DFT results

| Formula | Space group | Case | Theory | Remark | Result |
|---|---|---|---|---|---|
| reaction Rh(cod)(Cp)* → Rh(cyclo[CH2CH2CHCHCH2CHCHCH])(Cp)* + H* on Rh(211) precovered with 7.3 CO per nm² | - | 1.78 nm² cell, cod: 1,5-cyclooctadiene | harmonic transition-state theory on RPBE//rev-vdW-DF2 | the barrier may be far too high, as the path may not begin at the reactant's lowest pose; may be too fast, as any rise to the separated fragments isn't counted | log10 of the reaction probability per collision from the gas (300 °C, if the layer doesn't block it) -40.3 |
| TiSi2O6 glass | - | one Ne atom | r2SCAN+rVV10 | not checked against measurements; a learned potential made the glass; in some cells counted from a lower form of the glass | solution energy at the lowest site (from the free gas, negative if bound, median over 5 cells) -0.15 eV; solution energy at the lowest site with zero-point energy (from the free gas, negative if bound, median over 5 cells) -0.15 eV |
| TiTaN2 (titanium tantalum nitride) | I41/amd, No. 141 | rhodium interstitial, chemically ordered alloy | RPBE on r2SCAN geometries | not checked against measurements | solution energy (against bulk Rh) 7.35 eV |
| the gas-phase ion-pair formation e⁻ + VCp(OH) → VCp⁺ + OH⁻ + e⁻ | - | - | r2SCAN-D4//ωB97X-D3(BJ) | not checked against measurements | thermochemical threshold energy at 0 K 9.47 eV |
| Re on W's site in amorphous Ni55W45 | - | mean over sites | r2SCAN | this method missed its lab check; a learned potential made the glass; only 1 site gave a value; sites were chosen for an easy hop of the host's atom | activation energy of the vacancy hop relative to W's own (barrier difference less binding) 0.13 eV |
| amorphous oxide of In and Ga in the atomic ratio 1:1 | - | O atom (neighbours Ga at 2.01 Å (which has 5 O), In at 2.16 Å (5 O), In at 2.24 Å (4 O), In at 2.34 Å (6 O); 2.62 Å from the defect) at an O vacancy (charge +2; the missing O was bonded to 2 In and 1 Ga; nearest metals In at 2.3 Å, In at 2.4 Å, Ga at 3.3 Å, In at 3.4 Å and In at 3.6 Å), smeared by 1 eV, energy axis anchored to the peak position measured for ZnO | LAK with a full core hole on r2SCAN geometries | not checked against measurements; a learned potential made the glass | peak cross-section of the O K-edge absorption (1st of 3 peaks) 1.21 Mb; peak cross-section of the O K-edge absorption (2nd of 3 peaks) 0.62 Mb; peak cross-section of the O K-edge absorption (3rd of 3 peaks) 0.38 Mb |
| NiSi | Pnma | randomly placed Ru atoms on Ni sites, 3.1 per 100 lattice sites, or 6% of the Ni sites | PBEsol | - | typical distance from Ru to the nearest Ru 4.03 Å; typical distance from Ru to the nearest Ni 2.70 Å; typical distance from Ru to the nearest Si 2.32 Å; typical distance from Ni to the nearest Ni 2.66 Å; typical distance from Ni to the nearest Si 2.27 Å; typical distance from Si to the nearest Si 2.64 Å |
| otherwise clean GaN(10-10) | - | band of the antisymmetric Ga-N stretch of NH bonded to three Ga (mixed with the skeletal bend at NH bonded to three Ga; one mode per cell) at the reacting site before the step H* + H* → H2(g) (at two bonded surface atoms (Ga-H and N-H)), 1.3 nm² cell | r2SCAN+rVV10 | less sure, as it couples to atoms that were held | share of the named motion in the band 78 % |
| H interstitial at SiO2/polar Al0.25Ga0.75N interfaces | - | 1.5 Å into the amorphous SiO2 from interface 1, the metal face, (0001), of Al0.25Ga0.75N against SiO2, bonded to 1 O at charge +1, bonded to 1 Ga at charge -1, Fermi level at the VBM of Al0.25Ga0.75N, against H2 molecules | r2SCAN | one site in one model; the H stays a proton, with its electrons on the stack's own atoms; not checked against measurements | formation energy (charge 0) 0.98 eV |
| planar-constrained hexagonal h-ZnO with 8.33% of the cations replaced by Na and 8.33% by Ga | - | stress-free, Zn40Na4Ga4O48 SQS supercell, one configuration | r2SCAN+rVV10 | not checked against measurements | lattice constant a 3.443 Å; lattice constant c 4.404 Å |
| α-Al2O3(0001), initially bare, with O replaced by 2 Cl at 2.9 per nm² | - | recoil ejection of AlCl from the surface, kick along the outward normal to the group fragment of 1 Al and 1 Cl as a whole, which has 2 Al-O and 2 Al-Cl bonds to the surface and whose Al lies 1.64 Å below the highest atom, 1.37 nm² cell at 0 K | r2SCAN molecular dynamics | not checked against measurements; may be off, as the trajectory didn't conserve energy well; it passes close to another atom; a weaker kick sends it skimming sideways, and might free it in the end; the threshold for a recoil of one of its atoms alone could be quite different | threshold recoil energy (at which the Al leaves as AlCl3) 9.01 eV |
| Al(CH3)2F(ads) → Al(CH3)2(ads) + F(ads) on Al-terminated Ni2Al3(10-11) | - | - | r2SCAN+rVV10//rev-vdW-DF2 | the same calculation in rev-vdW-DF2 missed its lab check | activation barrier from the adsorbed reactant 0.55 eV; energy of the transition state relative to the gas-phase reactant -1.31 eV |
| wurtzite ZnO | P63mc | Na on Zn's site next to Na on Zn's site, charge -1, spin 1/2, about Cs symmetry, nucleus: Na with 4 O at 2.15 to 2.25 Å, part of the defect, 2.25 Å from the atom with the most spin | HSE06 | the isotropic part lacks core polarization | principal ²³Na hyperfine value (smallest in size) 3.63 MHz; principal ²³Na hyperfine value (middle in size) -7.72 MHz; principal ²³Na hyperfine value (largest in size) -7.86 MHz |
| zircon-type ZrSiO4 | - | indium interstitial, in the lowest-lying minimum on its diffusion path | HSE06 | not checked against measurements | relaxation volume (charge +1, Fermi level at the valence band top) 19.3 Å³; relaxation volume (charge +1, Fermi level at the conduction band bottom) 23.7 Å³ |
| HfO2-on-germanium system with (001) substrate orientation | - | O atom (bonded to 1 Ge at 1.73 Å and 1 Hf at 2.00 Å with an angle of 171°; 3.7 Å from the defect's centre; 0.8 Å into the amorphous HfO2 from the interface) at a Ge dangling bond (backed by three Ge) (charge -1; 0.2 Å into the Ge from the interface) in a stack | PBEsol ΔSCF on HSE06 geometries | atoms' shifts narrowly missed their lab check; one small model of the interface | core-level O 1s binding-energy shift (relative to the mean line inside the amorphous HfO2 without the defect) -0.47 eV; initial-state part of the O 1s shift (relative to the mean line inside the amorphous HfO2 without the defect) -0.03 eV; final-state (screening) part of the O 1s shift (relative to the mean line inside the amorphous HfO2 without the defect) -0.44 eV |
| aqueous reaction of water with the ZnTe model cluster Zn(OH)(H2O)2-TeH that breaks the Zn–Te bond | - | neat H₂O, hydrolytic route, 3 added explicit H₂O | B3LYP-D4/C-PCM | this method missed its lab check; the vibrations don't confirm a saddle; the metal has fewer neighbors than in many solids, so may react far more easily than its film; the metal may hold too few waters; ωB97M-V's barriers on metals are below measured ones | Gibbs energy rise at 25 °C (between the two points that set ωB97M-V's barrier) 55.6 kJ/mol |
| reaction 22 HfSi(s) + Hf(N(CH3)2)4(g) → 11 HfSi2(s) + 8 HfC(s) + 4 HfN(s) + 12 H2(g) | - | - | rev-vdW-DF2 | this method missed its lab check, putting depositions too far uphill | electronic reaction energy -8.68 eV; reaction free energy with each gas at 1 bar (200 °C) -17.32 eV; reaction free energy with each gas at 1 bar (300 °C) -18.51 eV; reaction free energy with each gas at 1 bar (400 °C) -19.75 eV |
| amorphous In-Ga-Zn oxide (In:Ga:Zn = 3:1:1) | - | O atom (bonded to 3 In and 1 Ga; 3.43 Å from the defect) at an O vacancy (charge +2; the missing O was bonded to 2 In and 1 Ga; nearest metals Ga at 1.7 Å, In at 2.1 Å, In at 2.3 Å, In at 3.2 Å and Ga at 3.3 Å) | r2SCAN | not checked against measurements; a learned potential made the glass; without the cell's charged background, about 0.2 eV higher per unit of positive charge; with the core hole its sign may differ | initial-state O 1s binding-energy shift (relative to its element's mean in the defect-free film) 0.35 eV; initial-state O 1s binding-energy shift (relative to the same atom without the defect) -0.01 eV |
| the gas-phase dissociation TeH(NHtBu) → Te(NHtBu) + H | - | - | r2SCAN-D4//ωB97X-D3(BJ) | not checked against measurements | bond dissociation energy at 0 K 2.45 eV |
| bare Cu2O(111) | - | surface Cu atom (bonded to H and 2 O; 0.6 Å below the adsorbate-free surface's top heavy atom) beside reacted SiH4 (split into SiH3 (on Cu and O) and H (on Cu)), coverage 0.81 per nm² | PBEsol ΔSCF on r2SCAN+rVV10 geometries | its lab check passed, but had no case like this; another termination may be more stable; the surface is metastable, as it has a lower form; includes a rearrangement of the slab; its calibration, in a metal, may not carry over; other products may be lower; less sure for a transition metal in a compound | core-level Cu 2p3/2 binding energy (from the vacuum level of the adsorbate-free surface, calibrated to one measured line) 937.59 eV |
| elementary step NbBr5* → NbBr4* + Br* on the Si-terminated (10-12) surface of NbSi2 at a preadsorbed Si coverage of 13.7 nm⁻² | - | periodic surface cell of 1.53 square nanometres | harmonic transition-state theory on rev-vdW-DF2 | this method missed its lab check on clean surfaces' barriers; the surface itself rearranges; the layer has a lower arrangement that the search missed; the barrier may be too high, as the path starts above the reactants' lowest state; may be too fast, as any rise to the separated fragments isn't counted | log10 of the forward rate constant in s⁻¹ (200 °C) 6.3; log10 of the forward rate constant in s⁻¹ (300 °C) 7.5; log10 of the forward rate constant in s⁻¹ (400 °C) 8.3 |
| In_P near the Al2O3/InP(001) interface with In termination of the InP | - | 4.7 Å into the InP from interface 2, the lower cation-terminated (001) face of InP against Al2O3, at a site bonded to 4 In | TASK | one site in one model; shallow levels aren't counted; includes a wider rearrangement of the stack | stable charge with the Fermi level at the VBM of InP 3 e; stable charge with the Fermi level at the CBM of InP -2 e |
| β-phase Si3N4(0001) at coverages of 6.0 NH2 nm⁻² and 6.0 NH nm⁻² | - | reaction N-H* + Sn(iPr)(NMe2)3 → N-Sn(iPr)(NMe2)2* + HNMe2 (first ligand exchange), computational cell spanning 1.50 nm^2 | rev-vdW-DF2//r2SCAN+rVV10 | r2SCAN+rVV10 missed its lab check on barriers | activation barrier (from the adsorbed state) 1.08 eV; transition-state energy (relative to the separated reactants) 0.25 eV; reverse barrier (from the adsorbed products) 0.27 eV |
| intermetallic IrAl | Pm-3m, No. 221 | rhodium at the iridium position | optB86b-vdW on r2SCAN geometries | not checked against measurements | solution energy (against bulk Rh and bulk Ir) -0.31 eV |